With HSE06 hybrid DFT, we obtain for Ti on Ga's site in zinc-blende GaP [F-43m] (charge 0, spin 1/2, about D2 symmetry, nucleus: Ga with 4 P at 2.35 to 2.36 Å, 3.89 Å from the atom with the most spin, mean of 4 alike) (remark: the isotropic part lacks core polarization) an isotropic ⁶⁹Ga hyperfine coupling a of 65.1 MHz and an axial ⁶⁹Ga hyperfine coupling b (A∥ = a + 2b) of 2.65 MHz.
Calculations on the (Li(Ga)–Sn(Ga)) defect complex in beta-gallium oxide [No. 12] (charge +1, spin 1, on the Ga site with 4 O at a mean 1.84 Å and the Ga site with 6 O at a mean 2.00 Å, about Cs symmetry, nucleus: Ga with 4 O at 1.82 to 1.86 Å, 3.3 Å from the atom with the most spin) with PBEsol on HSE06 geometries (remark: the isotropic part lacks core polarization) yield an isotropic ⁶⁹Ga hyperfine coupling a of -19.9 MHz and an axial ⁶⁹Ga hyperfine coupling b (A∥ = a + 2b) of 0.58 MHz.
Calculations on the (Ca(Ga)–Fe(Ga)) defect complex in wurtzite gallium nitride [No. 186] (charge 0, spin 2, about Cs symmetry, nucleus: Ga with 4 N at 1.92 to 1.96 Å, 3.25 Å from the atom with the most spin, mean of 2 alike) with HSE06 hybrid DFT (remark: the isotropic part lacks core polarization) yield an isotropic ⁶⁹Ga hyperfine coupling a of 17.7 MHz and an axial ⁶⁹Ga hyperfine coupling b (A∥ = a + 2b) of 2.16 MHz.
Calculations on the (Ga(As)–S(As)) defect complex in zinc-blende gallium arsenide [No. 216] (charge +1, spin 1, about Cs symmetry, nucleus: Ga with 3 As at 2.44 to 2.47 Å and 1 Ga at 2.52 Å, 2.52 Å from the atom with the most spin) with DD-PBE0 on HSE06 geometries (remark: the ground state is unsure; the isotropic part lacks core polarization) yield an isotropic ⁶⁹Ga hyperfine coupling a of 110 MHz and an axial ⁶⁹Ga hyperfine coupling b (A∥ = a + 2b) of 21.4 MHz.